First-principles data

Within WC, the C6 Mo1 Ti5 (010) surface (C2/m) (9.1 Å film) is found to have a DOS near EF (about ±0.2 eV) of 0.448 states/eV per atom.
The (10-10) surface of α-UO3 (P-3m1) (13.0 Å film) was studied in PBEsol, where its CBM depth below vacuum equals 5.6 eV.
Cr1 S4 Se2 W2 (P3m1) was studied in HSE06, where its calculated widest band gap in the vicinity of the Fermi level equals 1.030 eV and its calculated HOMO-LUMO gap equals 1.030 eV.
the Ca1 N2 Si1 (110) surface (I4̄2d) (3.7 Å film) was studied in HSE06, where its valence band maximum below the vacuum level equals 4.8 eV.